First-principles data

Formula & Space group & System & Method & Ionization potential [eV] \\
\hline
HgSSe$_{2}$Zn$_{2}$ & I$\bar{4}$m2 & (100) face, 8.0 Å film & hybrid DFT (HSE06) & 5.92 \\
MgPb3S4 & R-3m & (11-20) surface, 10.1 Å film & HISS & 5.04 \\
AuNaSe$_{2}$ & P2$_{1}$/c & (010) face, 12.5 Å film & DFT (r2SCAN) & 5.01 \\
Ba2PdSe & R-3m & (11-20) surface, 9.1 Å film & DFT (LDA) & 3.58 \\